DFT results

* OSYb2 [P4/mmm, no. 123], (001) in-plane biaxial strain of -2%: GGA-PBE (remark: 4f levels left out) computed minimum direct band gap 2.017 eV
* SeTe2Zn3 [P3m1, no. 156]: PET-OMat-S+D3(BJ) (machine-learned potential) VRH shear modulus G 22.58 GPa, modulus of elasticity (Hill average) 59.20 GPa, elastic constant C11 88.51 GPa, elastic constant C12 37.56 GPa, elastic constant C13 30.14 GPa, elastic constant C33 96.61 GPa